DFT results

A Zn atom (with a share of the trapped electrons; neighbours O at 1.91 and 1.98 Å; nearest metal Zn at 2.46 Å; 1.92 Å from the defect) at an O vacancy holding one H (charge -1; as H on metal; the missing O was bonded to 5 Zn; nearest metals Zn at 1.8 Å, Zn at 1.9 Å, Zn at 2.1 Å, Zn at 2.2 Å and Zn at 2.3 Å) in amorphous In-Zn-O with In:Zn = 1:2 was studied in LAK ΔSCF on r²SCAN geometries (remark: not checked against measurements; a learned potential made the glass; it may ionize in a larger cell; metals trap two of the electrons, and in HSE06 such forms are almost never as stable as charge +1; without the cell's charged background, about 0.2 eV higher per unit of positive charge), where its core-level Zn 2p binding-energy shift (relative to its element's mean in the defect-free film) equals -0.31 eV.